Calculated properties

Compound	Space group	Method	Computed bandgap [eV]
PbZrO3	Pm-3m	DFT-LDA	2.4